Within DFT-PBEsol, the (21-30) surface of Pt2ZrAl (P63/mmc) is found to have a surface energy γ of 2.2 J/m2.